Computed values

According to r2SCAN meta-GGA, CaCo₂B₆ in Immm, no. 71 has a net magnetic moment of 0.00 μB per atom.
According to r2SCAN meta-GGA, Zr₅Ta₂Nb₅O₅N₁₅ in Cm, no. 8 has a net magnetic moment of 0.00 μB per atom.
According to r2SCAN meta-GGA, CaSc₃CO₃ in I4₁32, no. 214 has a net magnetic moment of 0.00 μB per atom.
According to r2SCAN+rVV10, CuGe₂P₃ in Imm2, no. 44 has a net magnetic moment of 0.00 μB per atom.
According to r2SCAN+rVV10, Ba₄As₃ in I4̄3d, no. 220 has a net magnetic moment of 0.05 μB per atom.
According to r2SCAN+U+rVV10, V₂IClF₄ in Pmma, no. 51 (remark: the magnetic order is undecided) has a net magnetic moment of 0.50 μB per atom.
At the r2SCAN meta-GGA level, Lu₆TcO₁₂ in R3̄, no. 148 (remark: the magnetic order is undecided) shows a net magnetic moment of 0.05 μB per atom.
According to r2SCAN meta-GGA, Zn₂SiS₂ in R3m, no. 160 has a net magnetic moment of 0.00 μB per atom.
At the r2SCAN meta-GGA level, TaWN2 in P63/mmc shows a net magnetic moment of 0.00 μB per atom.
At the r2SCAN+rVV10 level, Rb₄Mg₃Hg₃Te₈ in C2, no. 5 shows a net magnetic moment of 0.00 μB per atom.
At the r2SCAN meta-GGA level, Ga₂Al₃B₃O₁₂ in P2₁/c, no. 14 shows a net magnetic moment of 0.00 μB per atom.
According to HSE06 hybrid DFT, K₃GaO₃ in P6₃/m, no. 176 has a net magnetic moment of 0.00 μB per atom.
According to r2SCAN meta-GGA, rock-salt ScAs in Fm-3m has a net magnetic moment of 0.00 μB per atom.
At the HSE06+D3 level, Ag₂PtO₂ in Immm, no. 71 shows a net magnetic moment of 0.00 μB per atom.
According to r2SCAN+rVV10, stannite Cu₂CdSnS₄ has a net magnetic moment of 0.00 μB per atom.
At the r2SCAN+rVV10 level, Bi4MnS7 in P-3m1 shows a net magnetic moment of 0.00 μB per atom.